| Formula | Symmetry | Theory | Principal component of the electric field gradient at the titanium site [×10²¹ V/m²] | (V_xx − V_yy)/V_zz at the Ti site | Magnitude of the Ti quadrupole coupling constant [MHz] | Highest-frequency Ti NQR line [MHz] | Principal component of the electric field gradient at the arsenic site [×10²¹ V/m²] | (V_xx − V_yy)/V_zz at the As site |
|---|---|---|---|---|---|---|---|---|
| orthorhombic Ti2Rh5As | Pbam | r2SCAN | -2.06 | 0.43 | 12.3 | 2.58 | 9.08 | 0.25 |